First-principles data

BEEF-vdW predicts that InGaAl2Sb3As in Cm, No. 8 (remark: doubtful: the gap is so narrow that the bands may be inverted) has a hole effective mass (harmonic mean over directions) of 0.062 m_e. r²SCAN+D4 gives BiSbIn2O6 in Pmn21 (remark: doubtful) a hole effective mass (harmonic mean over directions) of 3.471 m_e. r²SCAN+D3(BJ) gives HfTiZr2S6Se2 in Cm, No. 8 a hole effective mass (harmonic mean over directions) of 0.686 m_e and a max. Γ phonon freq. (computed cell) of 335.2 cm^-1. LDA predicts that CaNb2O6 in C2/m has a hole effective mass (harmonic mean over directions) of 1.321 m_e. BEEF-vdW predicts that Na2AgAsO4 in I-4, No. 82 has a hole effective mass (harmonic mean over directions) of 2.552 m_e. GGA-PBEsol gives HgMg2ZnSeTe3 in Amm2 a hole effective mass (harmonic mean over directions) of 0.222 m_e, a G_VRH of 14.61 GPa, an E_Hill of 39.22 GPa, a max. Γ phonon freq. (computed cell) of 281.0 cm^-1, a HgZn3SeTe3–HgMg3SeTe3 mixing energy (Amm2 endmembers as reference) of 26.14 meV/atom and a VRH Poisson's ratio of 0.342. MS0 predicts that CoPb2I6 in C2/m, No. 12 has a hole effective mass (harmonic mean over directions) of 0.580 m_e and a largest atomic spin magnetic moment of 2.586 Bohr magnetons. MGGAC gives glaserite-type Cs3NaMo2O8 (remark: doubtful) a hole effective mass (harmonic mean over directions) of 4.927 m_e. GGA-PBEsol gives Na2TeBr3Cl3 in Cm, No. 8 a hole effective mass (harmonic mean over directions) of 2.524 m_e. PBEsol+U predicts that MgCdZnS3 in Cm, No. 8 has a hole effective mass (harmonic mean over directions) of 0.467 m_e. LDA gives KNa3C4N4 in Pm, No. 6 (remark: doubtful) a hole effective mass (harmonic mean over directions) of 8.117 m_e. GGA-PBEsol gives Cd2Mg2S3Se in R3m, No. 160 a hole effective mass (harmonic mean over directions) of 0.425 m_e, a G_VRH of 16.96 GPa, an E_Hill of 46.25 GPa, a C11 of 85.42 GPa and a C12 of 45.15 GPa. GGA-PBEsol predicts that Na2PbCdCl6 in R3 has a hole effective mass (harmonic mean over directions) of 1.581 m_e, a G_VRH of 9.35 GPa, an E_Hill of 25.21 GPa, a C11 of 39.52 GPa and a C12 of 22.04 GPa. GGA-PBEsol gives ScInN2 in R-3m a hole effective mass (harmonic mean over directions) of 0.399 m_e, a G_VRH of 110.0 GPa, an E_Hill of 278.1 GPa, a C11 of 386.8 GPa and a C12 of 114.6 GPa. GGA-PBEsol gives SrBePH in P3m1, No. 156 a hole effective mass (harmonic mean over directions) of 0.541 m_e, a G_VRH of 57.21 GPa, an E_Hill of 134.7 GPa, a C11 of 167.4 GPa and a C12 of 35.25 GPa. LDA gives BiSc3In2N6 in P3m1, No. 156 a hole effective mass (harmonic mean over directions) of 0.554 m_e. HSE predicts that KBaAs in F-43m, No. 216 (remark: doubtful) has a hole effective mass (harmonic mean over directions) of 1.183 m_e. r²SCAN gives Ca2ScIO6 in R3, No. 146 a hole effective mass (harmonic mean over directions) of 1.067 m_e. LDA gives antiperovskite Mg3NBi a hole effective mass (harmonic mean over directions) of 0.113 m_e, a G_VRH of 63.64 GPa, an E_Hill of 152.2 GPa, a C11 of 152.0 GPa and a C12 of 48.95 GPa. r²SCAN+D3(BJ) gives NaCd2GaSe4 in I-42m, No. 121 a hole effective mass (harmonic mean over directions) of 0.379 m_e and a max. Γ phonon freq. (computed cell) of 252.8 cm^-1. r²SCAN predicts that Ag3AuC4N4S4 in Pm, No. 6 (remark: doubtful) has a hole effective mass (harmonic mean over directions) of 0.889 m_e. SCAN predicts that Sn4S7Se in R3m, No. 160 (remark: doubtful) has a hole effective mass (harmonic mean over directions) of 1.010 m_e. mBJ predicts that SrMg2P2O8 in P-3, No. 147 (remark: doubtful) has a hole effective mass (harmonic mean over directions) of 6.206 m_e. r²SCAN-L predicts that Cs2PbSe2O8 in R-3m, No. 166 has a hole effective mass (harmonic mean over directions) of 3.018 m_e.